Computed values

Task: estimate the PET-OMAD-S (machine-learned potential) result for Ta$_{5}$In$_{3}$ [#229].
Answer: E$_{form}$ 0.3 eV/atom

Q: What does PET-OMAD-S (machine-learned potential) give for Mg$_{2}$GeSiN$_{4}$ [#7]?
A: The E$_{form}$ is -1.0 eV/atom.